## CoAgInSe3 (Cm)
optB86b-vdW results
remark: not the ground state; doubtful: it includes the strain energy of another functional's geometry
energy of formation: -0.16 eV per atom

## Cd4Pt2InAl (P-6m2)
r²SCAN+SOC results
energy of formation: -0.39 eV per atom